Calculated properties

* CH3C(C)CHC adsorbed on the Ru(0001) surface: rev-vdW-DF2 shortest bond from adsorbate C to surface Ru 2.01 Å, longest C-C bond length within the adsorbate 1.50 Å, C-H bond length within the adsorbate 1.10 Å